Computed values

Q: What does rev-vdW-DF2 give for adsorbed CCHCHCC on Al-terminated RuAl(100)?
A: The nearest surface Al distance from adsorbate C is 1.94 Å, the nearest surface Ru distance from adsorbate C is 2.36 Å, the max. C-C bond length (adsorbate) is 1.48 Å and the length of the C–H bond in the adsorbed state is 1.10 Å.

Q: What does rev-vdW-DF2 give for star-C4 adsorbed on Al-terminated θ-CuAl2(001) (star-C4: three bare carbon atoms around a fourth) (remark: the surface itself rearranges)?
A: The nearest surface Al distance from adsorbate C is 1.93 Å, the nearest surface Cu distance from adsorbate C is 2.12 Å and the max. C-C bond length (adsorbate) is 1.50 Å.

Task: estimate the rev-vdW-DF2 result for CpH adsorbed on Al-terminated γ-TiAl(110).
Answer: nearest surface Al distance from adsorbate C 2.25 Å and max. C-C bond length (adsorbate) 1.52 Å